compound & system & functional & remark & result \\
\hline
amorphous HfO2 with 6.7 OH per nm² & reaction [C2H3O2]* + Hf(NO3)4 → NO3* + [C2H3O2]Hf(NO3)3* at a full inhibitor layer of acetic acid (bound by AcOH + OH* → C2H3O2* + H2O; 6.7 per nm²), less one molecule per cell,, 1.19 nm² cell & optB88-vdW//r2SCAN+rVV10 & not checked against measurements; from a constrained structure, not a true saddle; one patch of a glass that a learned potential made & transition-state energy (relative to the separated reactants) 0.04 eV; activation barrier (from the adsorbed state) 1.67 eV \\
(0001) facet of wurtzite-type ZnO bearing 5.6 bridging hydroxyl (OH) groups per square nanometer & tricarbonyl(2,3-dimethylbutadiene)ruthenium adsorbed, 1.08 nm² cell, gas at 10 Pa & transition-state theory on HSE06-D3(BJ)//r2SCAN+rVV10 & not checked against measurements; a lower, reacted state exists; the polar slab has an unscreened field & log10 of the equilibrium fractional coverage by the intact molecule, ignoring reactions (250 °C) -6.4 \\
clean (111) surface of copper & reaction Ru(EtCp)(dmpd) → C14H19Ru* + H* (by C-H scission; Ru(EtCp)(dmpd) = (2,4-dimethylpentadienyl)(ethylcyclopentadienyl)ruthenium) at a full inhibitor layer of 3-hexyne (bound by hexyne → C6H9* + ½ H2; 2.7 per nm²), 1.48 nm² cell, gas at 10 Pa & transition-state theory on rev-vdW-DF2//r2SCAN+rVV10 & not checked against measurements; a product has no bond to the surface, and might desorb; an unconfirmed saddle; the inhibitors move aside, over an unknown barrier; with estimated vibrations & log10 of the reverse rate constant in s⁻¹ (250 °C) 9.4 \\
(2×1) oxygen-covered W(110) surface (½ ML in threefold sites) & MoCl5 adsorbed on a full inhibitor layer of butanethiol (bound by BuSH → C4H9S* + ½ H2; 5.3 per nm²), 1.70 nm² cell, gas at 10 Pa & transition-state theory on r2SCAN+rVV10 & not checked against measurements; each molecule is taken to wait as the bound ion; the adsorbed precursor is ionized, so this holds only at about one per cell; with estimated vibrations & log10 of the equilibrium fractional coverage by the intact molecule, ignoring reactions (400 °C) -2.7 \\
OH-terminated amorphous SiO2 (4.1 OH nm⁻²) & reaction O-[C3H9Si]* + GaCl3 → O-GaCl2* + [C3H9Si]Cl at a full inhibitor layer of (dimethylamino)trimethylsilane (bound by SiMe3(NMe2) + H* → SiC3H9* + C2H7N; 2.8 per nm²), 1.45 nm² cell, gas at 10 Pa & transition-state theory on r2SCAN+rVV10 & not checked against measurements; one patch of a glass that a learned potential made; the slab has a lower form; with estimated vibrations & log10 of the net rate per site in s⁻¹, ignoring competing reactions (150 °C) -11.0; log10 of the net rate per site in s⁻¹, ignoring competing reactions (250 °C) -9.1; log10 of the net rate per site in s⁻¹, ignoring competing reactions (350 °C) -7.8 \\
OH-terminated amorphous Al2O3 (7.2 OH nm⁻²) & H2 adsorbed on a full inhibitor layer of trimethoxy(phenyl)silane (bound by SiPh(OMe)3 + H* → SiC8H11O2* + CH4O; 1.8 per nm²), 1.11 nm² cell & optB88-vdW//r2SCAN+rVV10 & r2SCAN+rVV10 missed its lab check on layers' densities and losses; one patch of a glass that a learned potential made; the slab has a lower form & molecular adsorption energy (negative if bound) -0.12 eV \\
bare Mo(110) & reaction MoCl5 → MoCl4* + Cl* at a full inhibitor layer of phenylphosphonic acid (bound by PhPO3H2 → PC6H6O3* + ½ H2; 2.0 per nm²), 1.54 nm² cell & optB88-vdW//r2SCAN+rVV10 & not checked against measurements; from a constrained structure, not a true saddle; the inhibitors move aside, over an unknown barrier & transition-state energy (relative to the separated reactants) -1.40 eV \\
amorphous WO3 with 4.1 OH per nm² (a model of tungsten's native oxide), carrying the product of O-H* + Ru(EtCp)(dmpd) → O-Ru(EtCp)* + Hdmpd & reaction Ru(EtCp)* + H2 → RuH(EtCp)* + H* (with that H on an atom that held the fragment), 1.46 nm² cell, gas at 10 Pa & transition-state theory on HSE06-D3(BJ)//r2SCAN+rVV10 & not checked against measurements; its electronic state is in doubt; one patch of a glass that a learned potential made; the adsorbed and transition states count from slightly different forms of the surface; the precursor's own reaction is doubtful; the reference surface relaxed to a lower form & log10 of the rate constant of the reaction from the adsorbed state in s⁻¹ (250 °C) -0.5 \\
clean TiN(100) surface & (1,3-cyclohexadiene)(p-cymene)ruthenium adsorbed on a full inhibitor layer of aniline (bound by aniline → C6H6N* + ½ H2; 4.5 per nm²), 1.78 nm² cell & r2SCAN+rVV10 & not checked against measurements & molecular adsorption energy (negative if bound) -0.63 eV \\
clean (0001) surface of ruthenium & reaction HfCp2Me2 → C12H15Hf* + H* (by C-H scission; HfCp2Me2 = bis(cyclopentadienyl)dimethylhafnium) at a full inhibitor layer of butanal (bound by butanal → C4H7O* + ½ H2; 3.8 per nm²), less one molecule per cell,, 1.57 nm² cell & rev-vdW-DF2//r2SCAN+rVV10 & not checked against measurements; an unconfirmed saddle & transition-state energy (relative to the separated reactants) -0.41 eV; activation barrier (from the adsorbed state) 0.37 eV; shift of the transition-state energy by the inhibitor (inhibited less uninhibited surface, each at its best site) 0.63 eV \\
clean (111) surface of platinum & reaction [C4H9S]* + MoCl5 → Cl* + [C4H9S]MoCl4 at a full inhibitor layer of butanethiol (bound by BuSH → C4H9S* + ½ H2; 5.4 per nm²), 1.67 nm² cell & r2SCAN+rVV10 & - & reacting Mo-S distance at the transition state 2.28 Å; reacting Mo-Cl distance at the transition state 3.15 Å; reacting Cl-Pt distance at the transition state 2.44 Å \\
amorphous MoO3 surface bearing 4.1 OH groups per square nanometer, a model of the native oxide on Mo metal & tetrakis(dimethylamido)hafnium adsorbed on a full inhibitor layer of butylphosphonic acid (bound by BuPO3H2 + OH* → PC4H10O3* + H2O; 3.4 per nm²), 1.46 nm² cell, gas at 10 Pa & transition-state theory on r2SCAN+rVV10 & not checked against measurements; its electronic state is in doubt; one patch of a glass that a learned potential made; with estimated vibrations & log10 of the equilibrium fractional coverage by the intact molecule, ignoring reactions (250 °C) -4.5 \\